First-principles data

| Compound | Case | Method | Remark | A<sub>iso</sub>(⁶⁹Ga) [MHz] | b(⁶⁹Ga) (axial hf term, A∥ = a + 2b) [MHz] |
|---|---|---|---|---|---|
| gallium nitride GaN | Fe–Cd complex (Fe<sub>Ga</sub>–Cd<sub>Ga</sub>), charge -1, spin 5/2, about Cs symmetry, nucleus: Ga with 4 N at 1.94 to 1.95 Å, 3.17 Å from the atom with the most spin, mean of 2 alike, the lower in isotropic coupling's size of 2 such | HSE | the isotropic part lacks core polarization | 5.75 | 0.83 |